DFT results

DFT-PBEsol gives the band of the C-C stretch of CH3 bonded to C (2 modes per cell) at the reacting site after the step ZnEt2 → ZnEt* + Et* on adsorbate-free Ru(0001) (1.0 nm² supercell) (remark: the product may have lower forms) a mean length of the stretching bonds of 1.527 Å.
DFT-PBEsol predicts that the band of the Si-O stretch of OH bonded to Mg and Si (one mode per cell) at the reacting site after the step Mg-O-H* + Hf(NMe2)4 → Mg-O-Hf(NMe2)3* + HNMe2 (earlier: MgCp2 binds at O-H and loses Cp as CpH, then H2O replaces the grafted group's Cp with OH, releasing CpH) on α-cristobalite SiO2(101) with 4.9 single silanols per nm² (1.6 nm² cell) (remark: the product may have lower forms) has a mean length of the stretching bonds of 1.680 Å.
r²SCAN+rVV10 predicts that the band of the Al-O stretch of O bonded to Al, Ga and Zn (mixed with the skeletal bend at Ga bonded to five O; one mode per cell) at the reacting site before the step O-AlMe(OiPr)* + H2O → O-Al(OH)(OiPr)* + CH4 (earlier: AlMe2(OiPr) monomer binds at O-H and loses Me as CH4) on amorphous InGaZnO4 with 6.9 OH per nm² (1.2 nm² cell) (remark: one small patch, and a learned potential made the glass) has a mean length of the stretching bonds of 1.761 Å, a Cartesian force constant between the bond's two atoms (along the bond) of 15.4 eV/Å² and a share of the named motion in the band of 38 %.
r²SCAN+rVV10 predicts that the band of the Si-O stretch of OH bonded to Si (3 modes per cell) at the reacting site before the step O-H* + HfCl4 → O-HfCl3* + HCl on Si(100)-2×1 saturated with one OH and one H per dimer (OH groups aligned on one side of the row) (1.2 nm² supercell) has a mean length of the stretching bonds of 1.667 Å and a Cartesian force constant between the bond's two atoms (along the bond) of 23.4 eV/Å².
rev-vdW-DF2 predicts that the band of the O-H stretch of hydrogen-bonded OH bonded to two Hf (2 modes per cell) at the reacting site before the step O-H* + MoOCl4 → O-MoOCl3* + HCl on hydroxylated m-HfO2(-111) surface (OH coverage: 2.3 nm⁻² terminal, 2.3 nm⁻² bridging) (1.3 nm² supercell) (remark: other bonds also changed, which the equation doesn't show) has a mean length of the stretching bonds of 1.012 Å.
rev-vdW-DF2 gives the band of the symmetric N-H stretch of NH2 bonded to Hf (the higher in wavenumber of 2 such; one mode per cell) at the reacting site after the step N-H* + N-Hf(NH2)3* → (N)2Hf(NH2)2* + NH3 (earlier: HfCl4 binds at N-H and loses Cl as HCl, then NH3 replaces the grafted group's Cl with NH2, releasing HCl (three times)) on β-phase Si3N4 (0001) surface with areal densities of 6.0 NH2/nm² and 6.0 NH/nm² (1.5 nm² supercell) (remark: the product may have lower forms) a mean length of the stretching bonds of 1.021 Å.